When O-deficient, Y-doped monoclinic Hf$_{0.25}$Zr$_{0.75}$O$_2$ (P21/c), 6.25% of cation sites holding Y and 1.56% of O sites empty for charge neutrality (zero stress, one Zr$_{23}$Hf$_7$Y$_2$O$_{63}$ special quasirandom structure (SQS)) is calculated with LDA (remark: not checked against measurements), the energy relative to the polar Pca21 phase is -31.5 meV per formula unit. We ran r2SCAN+rVV10 on a single In adatom on Al(100) (remark: this method missed its lab check on metal adatoms) and found that its adsorption energy from the free atom (negative if bound) is -2.696 eV. When a Gd substitutional on Be ($\mathrm{Gd_{Be}}$) in wurtzite BeO (space group No. 186) is calculated with r2SCAN with HSE06 band edges (remark: the host's gap may be too narrow; this method missed its lab check; 4f levels left out), the transition level above valence band (0/-1) is 8.38 eV, the transition level below conduction band (0/-1) is 1.18 eV, the transition level above valence band (-1/-2) is 8.63 eV and the transition level below conduction band (-1/-2) is 0.93 eV. When the transition state in the aqueous cleavage of the Si-O bond of Si(CH3)2(OH)-OSiH3 (a cluster model of a low-k organosilicate) by HF with H3O⁺ (3 further explicit waters, etchant at 1 mol/L, its parts already together, direct path with no adduct; at this point: Si-F forms, Si-O breaks and 2 H transfers) is calculated with ωB97M-V/SMD//B3LYP-D4, the Si-O Wiberg bond order (bond to the leaving group) is 0.48, the intrinsic atomic orbital charge on the central Si is 1.70 e, the intrinsic atomic orbital charge on the leaving O is -0.85 e and the Si-F Wiberg bond order (forming bond) is 0.14. We ran PBE0-D3(BJ)/SMD//B3LYP-D4 on the aqueous oxidation of the Si-Si bond of SiH(SiH3)2-SiH3 (a cluster model of silicon) by HO2⁻ (2 further explicit waters, etchant at 1 mol/L, multistep oxidation) (remark: this method missed its lab check) and found that its Gibbs energy barrier at 25 °C (largest rise from the reactants or any minimum reached first) is 50.3 kJ/mol and its log10 of the Eyring rate per bond in s⁻¹ (25 °C, 1 mol/L of etchant) is 4.0. When a shorted capacitor of wurtzite Al0.67Sc0.33N (0001) on Pt(111) and under Nb-ended NbN(111) (8 cation planes thick, ordered alloy with zigzag chains of the rarer cation, fcc Pt and rock-salt NbN strained to fit the film, abrupt single-domain model, polarized toward the top interface, planes counted from the interface that the polarization points away from) is calculated with r2SCAN+rVV10 (remark: not checked against measurements; the top electrode is strained by up to 5.0%), the mean cation Bader charge in cation plane 1 is 2.23 e, the mean cation Bader charge in cation plane 2 is 2.23 e, the mean cation Bader charge in cation plane 3 is 2.23 e, the mean cation Bader charge in cation plane 4 is 2.23 e, the mean cation Bader charge in cation plane 5 is 2.23 e and the mean cation Bader charge in cation plane 6 is 2.23 e. We ran r2SCAN on r2SCAN+rVV10 geometries on a free-standing (001) slab of polar orthorhombic (Pca21) HfO$_2$ with 6 cation layers (polar axis c, 1×2 cell, with 2 × (OH⁻ added on the positive face and H⁺ added on the negative face), doped with 2 N for O and 1 O vacancy per 52 Å² cell, dopants in the outermost cation layer at the polarization's positive face) (remark: not checked against measurements; includes a lasting rearrangement of the host) and found that its solution energy (taking up NH3 and giving off H2O) is 2.236 eV per N. When a Ti substitutional on Si paired with a Cl substitutional on C ($\mathrm{Ti_{Si}}$–$\mathrm{Cl_{C}}$) in 4H-SiC (4H polytype, charge +2, spin 1/2, on the quasi-cubic site of C and the quasi-cubic site of Si, about Cs symmetry, nucleus: C with 3 Si at 1.83 to 1.88 Å and 1 Ti at 1.96 Å, 1.96 Å from the atom with the most spin) is calculated with HSE06, the principal ¹³C hyperfine value (smallest in size) is -7.56 MHz, the principal ¹³C hyperfine value (middle in size) is -9.21 MHz, the principal ¹³C hyperfine value (largest in size) is -10.6 MHz and the core-polarization part of the isotropic ¹³C hyperfine coupling is 2.92 MHz. We ran rev-vdW-DF2 on an ordered monolayer of the sulfonic acid C12H26O3S (R-SO3H → RSO3* + ½ H2, R = dodecyl) on clean Ni(111) (remark: this kind of calculation missed its lab check) and found that its packing density with the lowest energy per molecule (out of 3.21, 3.85 and 4.81) is 4.81 molecules/nm². When the reaction B-O-H* + Sn(NMe2)4 → B-O-Sn(NMe2)3* + HNMe2 (next cycle's ligand exchange; following O-H* + BCl3 → O-BCl2* + HCl and then O-BCl2* + H2O → O-BCl(OH)* + HCl and then O-BCl(OH)* + H2O → O-B(OH)2* + HCl; the grafted B is bonded to one O of the surface) on OH-terminated α-cristobalite SiO$_2$(101) with 4.9 OH nm⁻² as single silanols (periodic cell with a 1.63 nm² cross section) is calculated with r2SCAN+rVV10 (remark: charges from the smooth valence density), the Bader charge of the reacting O atom at the transition state is -1.43 e, the Bader charge of the reacting H atom at the transition state is 0.58 e, the Bader charge of the reacting Sn atom at the transition state is 2.12 e and the Bader charge of the reacting N atom at the transition state is -1.24 e. When an ordered monolayer of the phosphonic acid C4H11O3P (R-PO(OH)2 → RPO3* + H2, R = butyl) on bare NiAl(110) (3.46 molecules per nm², 2 per cell) is calculated with rev-vdW-DF2 (remark: not checked against measurements), the work function of the uncoated surface is 4.91 eV. When a Cd substitutional on W ($\mathrm{Cd_{W}}$) in WO$_3$ (space group No. 14) (chemical potentials referenced to the elemental phases) is calculated with HSE06 (remark: a hybrid suits this metal reservoir poorly; not checked against measurements), the formation energy with Fermi level at valence band top (charge 0) is 10.04 eV and the formation energy with Fermi level at valence band top (charge -4) is 16.83 eV. We ran harmonic transition-state theory on optB88-vdW//rev-vdW-DF2 on the decomposition of surface-bound CH$_3$CH$_2$I to surface-bound C$_2$H$_5$ and I on Ru(0001) with 9.8 coadsorbed O atoms per nm² (simulation cell of 1.02 nm² in the surface plane) (remark: the same calculation in rev-vdW-DF2 missed its lab check on clean surfaces' barriers; the layer rearranges into a higher form than its reference, and a lower one may exist; a structure isn't fully relaxed) and found that its log10 of the backward rate constant in s⁻¹ (300 °C, per site at unit coverages) is 4.6. We ran transition-state theory on r2SCAN+rVV10 on one HCl molecule in a-TiSi$_2$O$_6$ (at one cell's bottleneck, in a ring of 1 Ti, 7 Si and 8 O atoms, centred 1.76 Å from the nearest atom of the undisturbed glass, closest contact H to O 1.69 Å) (remark: not checked against measurements; a learned potential made the glass; bonds of the glass change; may hold only below about 10^5 Pa; for the intact gas, which may also react with the glass; counted from a lower form of the glass; uncertain by an order of magnitude or more; a real film may be far more permeable) and found that its log10 of the permeability in mol/(m s Pa) (that cell's, dilute gas, 25 °C) is -55.0. We ran r2SCAN on polar orthorhombic Hf$_{0.5}$Zr$_{0.5}$O$_2$ (space group 29) with cation-site Y at 12.5% and compensating O vacancies on 3.12% of the O sublattice (in-plane lattice fixed to the polar phase's (111) plane at 0% biaxial strain, most stable orientation of this phase, one Hf$_{14}$Zr$_{14}$Y$_4$O$_{62}$ special quasirandom structure) (remark: not checked against measurements) and found that its energy relative to the polar Pca21 film is 0.0 meV per formula unit. We ran HSE06-D3(BJ)//r2SCAN+rVV10 on a neutral Ga atom on Si's site in H-covered Si(001)-2×1 (2.36 nm² cell) (remark: a state is metallic, and so sensitive to the k-mesh; its electronic state is in doubt; its k-points omit Γ, so the gap may be too wide) and found that its calculated gap of the thin slab with its surface states (with Ga in the second atomic layer) is 0.13 eV, its highest occupied level of the slab (with Ga in the second atomic layer, relative to vacuum) is -5.37 eV, its lowest unoccupied level of the slab (with Ga in the second atomic layer, relative to vacuum) is -5.24 eV, its calculated gap of the thin slab with its surface states (with Ga in the ninth atomic layer) is 0.11 eV, its highest occupied level of the slab (with Ga in the ninth atomic layer, relative to vacuum) is -5.14 eV and its lowest unoccupied level of the slab (with Ga in the ninth atomic layer, relative to vacuum) is -5.03 eV. We ran HSE06-D3//r2SCAN+rVV10 on SiH3(NEt2) adsorbed on bare monoclinic ZrO2(-111) (coverage 0.75 per nm², intact) (remark: not checked against measurements) and found that its adsorption energy (negative if bound) is -1.98 eV. When the reaction H2* → 2 H* on Al-terminated RuAl(100) precovered with 7.4 CH3 per nm² (simulation cell of 1.07 nm² in the surface plane) is calculated with optB88-vdW//rev-vdW-DF2 (remark: the same calculation in rev-vdW-DF2 missed its lab check on clean surfaces' barriers), the reverse activation barrier from the separately adsorbed products is 1.63 eV, the energy of the transition state relative to the gas-phase reactant is 0.98 eV and the energy of the transition state less that on the clean surface, both relative to the gas is 0.13 eV. When the reaction Ti(N(CH3)2)2Cl2* → Ti(N(CH3)2)Cl2* + N(CH3)2* on Al-terminated γ-TiAl(110) precovered with 3.7 CH3CH(CH2)CH3 per nm² (1.37 nm² cell) is calculated with harmonic transition-state theory on rev-vdW-DF2 (remark: this method missed its lab check on clean surfaces' barriers; the surface itself rearranges; the layer rearranges into a higher form than its reference, and a lower one may exist; may include a further rebuilding of the surface; may be too fast, as any rise to the separated fragments isn't counted), the log10 of the forward rate constant in s⁻¹ (200 °C) is -14.4, the log10 of the forward rate constant in s⁻¹ (300 °C) is -10.4, the log10 of the forward rate constant in s⁻¹ (400 °C) is -7.6 and the log10 of the reaction probability per collision from the gas (300 °C, if the layer doesn't block it) is -23.9. When the reaction HF(g) → HF(surface, split or whole) on rearranged form of fluorinated α-Al2O3(1-102), with terminal F and bridging F, after adsorbing 6.6 HF per nm² (lateral cell area of 1.22 nm²) is calculated with rev-vdW-DF2//r2SCAN+rVV10 (remark: not checked against measurements; a rebuilt layer, which a real surface needn't reach), the mean reaction energy (from zero up to this coverage) is -1.15 eV and the mean reaction energy (from 4.9 per nm² up to this coverage) is -0.73 eV. When inward diffusion of O at the Si-terminated tetragonal WSi2(112) surface (1.2 O atoms/nm², from its most stable site up to 2.15 Å deep to that 2.15 to 4.3 Å deep) is calculated with r2SCAN+rVV10 on rescaled rev-vdW-DF2 geometries (remark: not checked against measurements; a host atom moved far off its site; not the effective barrier, as the route passes a lower minimum that would trap the atom), the energy of the saddle point relative to the starting site (without zero-point energy) is 1.22 eV. When HF$_2$⁻/NH$_4$⁺ attack on the Si–O bond of Si(NH$_2$)$_3$–OSiH$_3$ (SiON cluster model) in water (associative route in 1 M pre-associated etchant with 3 extra explicit solvent waters) is calculated with r2SCAN-D4/SMD//B3LYP-D4 (remark: this method missed its lab check), the Gibbs energy of the third intermediate relative to the separated reactants (adduct, 25 °C) is -51.4 kJ/mol, the Gibbs energy of the fourth transition state relative to the separated reactants (Si-O breaks and H transfer, 25 °C) is 5.3 kJ/mol and the Gibbs energy of the product complex relative to the separated reactants (25 °C) is -40.3 kJ/mol. When the gas-phase formation of RuCl3I and AlClI2 from RuCl4 and AlI3 via ligand exchange is calculated with transition-state theory with Eckart tunneling on r2SCAN-D4//ωB97X-D3(BJ) (remark: not checked against measurements; in ωB97M-V at 300 °C it's limited by collisions, so only an upper bound; a ground state's spin is unsure; overstated, as the saddle lies below the reactants), the log10 of the rate constant in cm³ molecule⁻¹ s⁻¹ (100 °C, high-pressure limit) is -9.7, the log10 of the rate constant in cm³ molecule⁻¹ s⁻¹ (200 °C, high-pressure limit) is -9.7, the log10 of the rate constant in cm³ molecule⁻¹ s⁻¹ (300 °C, high-pressure limit) is -9.7 and the log10 of the rate constant in cm³ molecule⁻¹ s⁻¹ (400 °C, high-pressure limit) is -9.7. When a Hf substitutional on Ta ($\mathrm{Hf_{Ta}}$) in B-Ta$_2$O$_5$ (space group No. 15) is calculated with HSE06 (remark: spin-orbit coupling matters here, and is left out; less sure for a partly filled d or f shell; the host's gap is unsure), the transition level above valence band (+1/-1) is 0.90 eV and the transition level below conduction band (+1/-1) is 3.85 eV.